FeNi3 (space group I4/mmm) / CHGNet 0.3.0 (machine-learned potential) / elastic stiffness constant C44 63.85 GPa / Voigt-Reuss-Hill Poisson ratio ν_VRH 0.345 / longitudinal sound speed in the polycrystalline material 4.536 km/s / polycrystalline transverse sound velocity 2.205 km/s / θ_D from elastic constants 332.2 K; vs experimental value: FeNi3 (phase not stated): Debye temperature = 400 K (calorimetric, approximate value, specific heat)